Computed values

Task: estimate the scalar-relativistic Hartree-Fock result for the isolated neutral Ar–Zn diatomic system (state: lowest found, energy reference: free atoms) (remark: not checked against measurements).
Answer: potential energy of interaction with the atoms 1.1 Å apart 56.47 eV, potential energy of interaction with the atoms 1.2 Å apart 38.69 eV, potential energy of interaction with the atoms 1.3 Å apart 26.62 eV, potential energy of interaction with the atoms 1.4 Å apart 18.45 eV, potential energy of interaction with the atoms 1.5 Å apart 12.93 eV and potential energy of interaction with the atoms 1.6 Å apart 9.213 eV

Task: estimate the r²SCAN ΔSCF result for a Ga atom (with a share of the trapped electrons; neighbours O at 1.98, 1.99 and 2.02 Å; nearest metal Zn at 2.50 Å; 1.62 Å from the defect) at an O vacancy holding one H (charge -1; as H on metal; the missing O was bonded to 1 In, 1 Ga and 2 Zn; nearest metals Zn at 1.4 Å, Ga at 1.6 Å, Zn at 2.3 Å, In at 2.4 Å and Ga at 3.4 Å) in amorphous indium gallium zinc oxide with an atomic ratio of In:Ga:Zn = 1:3:2 (remark: not checked against measurements; a learned potential made the glass; it may ionize in a larger cell; metals trap two of the electrons, and in HSE06 such forms are almost never as stable as charge +1; without the cell's charged background, about 0.2 eV higher per unit of positive charge).
Answer: ΔE$_{B}$(Ga 2p) with respect to the pristine-film Ga average -0.56 eV

Task: estimate the r²SCAN+rVV10 on r²SCAN geometries result for an interstitial Mo in OSG (SiCOH) (a quarter of bridging linkages CH$_{2}$) (q = +3, E$_{F}$ = E$_{g}$/2 above the VBM, average of the lowest-energy sites of all cells) (remark: not checked against measurements; the glass is a bond-switching model).
Answer: heat of solution relative to bulk Mo 9.52 eV and solution energy with a gas-phase Mo atom as reference 3.54 eV

Task: estimate the transition-state theory on rev-vdW-DF2//r²SCAN+rVV10 result for butanethiol adsorbed on amorphous Ta$_{2}$O$_{5}$ with 4.7 OH per 100 Å² of surface (lateral cell area: 1.27 nm²) (remark: not checked against measurements; one patch of a glass that a learned potential made; the slab has a lower form).
Answer: Arrhenius E$_{a}$ for molecular desorption at 250 °C 1.02 eV, common logarithm of k$_{des}$ in s⁻¹ for the molecularly adsorbed species leaving intact at 150 °C 6.0, common logarithm of k$_{des}$ in s⁻¹ for the molecularly adsorbed species leaving intact at 250 °C 8.4, common logarithm of k$_{des}$ in s⁻¹ for the molecularly adsorbed species leaving intact at 350 °C 9.9 and common logarithm of k$_{des}$ in s⁻¹ for the molecularly adsorbed species leaving intact at 450 °C 11.0

Q: What does r²SCAN+rVV10 on rev-vdW-DF2 geometries give for an ordered monolayer of the aminosilane C12H29NSi (O-H* + R-SiMe2(NMe2) → O-SiMe2R* + HNMe2, R = octyl) on α-quartz SiO2(0001) with 9.7 geminal silanols per nm² (3.25 molecules per nm², 2 per cell) (remark: this kind of calculation missed its lab check; such changes were mostly too negative)?
A: The WF shift vs. uncoated substrate (flat-band vacuum-level step) is -1.40 eV.

Task: estimate the r2SCAN result for As on Ge's site next to a vacancy of O in rutile GeO2 (P42/mnm) (charge +1).
Answer: Bader charge on a single O atom at 2.8 Å from the defect centre, the higher of 2 distinct values there -1.22 e, O Bader charge averaged over 2 atoms located 2.9 Å from the center of the defect -1.28 e, O Bader charge averaged over 2 atoms located 3.3 Å from the center of the defect -1.27 e, Bader charge of one O atom 3.6 Å from the defect center -1.27 e, Bader charge of one Ge atom 3.7 Å from the defect center 2.58 e and Bader charge of one O atom 4.5 Å from the defect center -1.31 e

Q: What does r2SCAN give for a free-standing 0.67 nm thick (100) film of NbP (I41md) (4 atomic layers) (remark: this method missed its lab check on elements' work functions)?
A: The work function is 4.75 eV.

Task: estimate the PBEsol on HSE06 geometries result for a gallium vacancy adjacent to an oxygen atom occupying an arsenic lattice site ($\mathrm{V_{Ga}}$–$\mathrm{O_{As}}$) in zincblende GaAs (charge 0, spin 1, about Cs symmetry, nucleus: As with 4 Ga at 2.45 to 2.48 Å, 4.11 Å from the atom with the most spin, mean of 2 alike).
Answer: arsenic-75 quadrupolar coupling constant C$_{Q}$ 11.2 MHz and site spin magnetisation (Voronoi-cell integration) 0.043 electrons

Task: estimate the HSE06 result for the hydrogen interstitial adjacent to a carbon atom occupying an oxygen lattice site ($\mathrm{H_{i}}$–$\mathrm{C_{O}}$) in monoclinic HfO$_{2}$ (O site with Hf coordination number 3 and average bond distance 2.08 Å, supercell moment 0 μB for charge +1, 1 μB for charge 0) (remark: it has rearranged away from the named sites; a lower electronic state was found; one charge is never the lowest (negative U); from an extrapolated curve; such values missed their lab check).
Answer: E$_{rel}$ (q = 0, from the q = +1 geometry) 3.42 eV

Q: What does r²SCAN ΔSCF on r²SCAN+rVV10 geometries give for a surface Al atom (bonded to 3 N, and to F of the adsorbate; 0.2 Å below the adsorbate-free surface's top heavy atom; one of 2 alike) beside intact adsorbed SiF4 on clean AlN(10$\bar{1}$0) (coverage 1.08 × 10¹⁴ cm⁻²) (remark: its lab check passed, but had no case like this; at best metastable, as a reacted form is lower)?
A: The ΔE$_{B}$(Al 2p3/2) relative to the substrate line is 0.92 eV, the Al 2p3/2 XPS shift due to initial-state effects, measured from the substrate's own peak is 0.68 eV and the Al 2p3/2 core-level shift from the substrate line (final-state part only) is 0.24 eV.

Q: What does PBEsol on r²SCAN geometries give for vacancy-mediated migration of iron in Al$_{3}$Sc (Pm$\bar{3}$m) (replacing aluminum, with an aluminum-site vacancy as its partner) (remark: not checked against measurements; activation energies built on it missed their lab check)?
A: The barrier to long-range 3D migration is 1.57 eV and the energy of the highest solute–vacancy exchange transition state above the lowest-energy solute–vacancy pair is 1.57 eV.

Q: What does PBEsol ΔSCF on r²SCAN+rVV10 geometries give for a Cl atom (bonded to Hf, and to Si of the surface; one of 2 alike) of intact adsorbed HfCl4 on bare Si(100) slab with p(2×2) dimer buckling (coverage 0.85 × 10¹⁴ cm⁻²) (remark: its lab check passed, but had no case like this; at best metastable, as a reacted form is lower)?
A: The Cl 2p3/2 core-level binding energy (CLBE, from the surface's pre-adsorption vacuum level, aligned to one measured peak) is 204.81 eV.

Q: What does r²SCAN+rVV10 give for wurtzite-type Al$_{0.75}$Sc$_{0.25}$N with magnesium substituted on 2.08% and hafnium on 2.08% of the cation sites (zero stress, one Al$_{34}$Sc$_{12}$HfMgN$_{48}$ special quasirandom structure (SQS)) (remark: this method missed its lab check)?
A: The high-frequency relative permittivity ε$_{∞}$ perpendicular to c is 4.85 and the electronic dielectric constant along [0001] is 5.07.

Q: What does HSE06 on r²SCAN geometries give for an O atom (bonded to 1 In, 2 Ga and 1 Zn at 1.89 to 2.21 Å) in underdense amorphous InGaZnO$_{4}$ of density 5.53 g/cm³ (melt-quench model no. 1, without defects) (remark: such values missed their lab check; a learned potential made the glass)?
A: The ¹⁷O NMR quadrupolar coupling parameter C_Q is 2.29 MHz.

Q: What does harmonic transition-state theory on optB88-vdW//rev-vdW-DF2 give for the dissociation of adsorbed CH$_{2}$CC into adsorbed CHCC and H on Ru(10$\bar{1}$1) (remark: the same calculation in rev-vdW-DF2 missed its lab check on barriers)?
A: The log10 k$_{fwd}$ (s⁻¹) at 200 °C is 8.3, the log10 k$_{fwd}$ (s⁻¹) at 300 °C is 9.2, the log10 k$_{fwd}$ (s⁻¹) at 400 °C is 9.8 and the log₁₀(k_−1/s⁻¹), reverse step, per site with θ = 1 for each reacting adsorbate, T = 300 °C is 6.6.

Q: What does HSE06 on r²SCAN geometries give for Sn_N at the (0001) extrinsic stacking fault in GaN (P6$_{3}$mc) (q = -1) (remark: not checked against measurements)?
A: The dopant segregation energy at the site closest to the fault plane, taken from the side of the polar fault with the lower dopant energy, negative values meaning segregation is favored is -0.070 eV.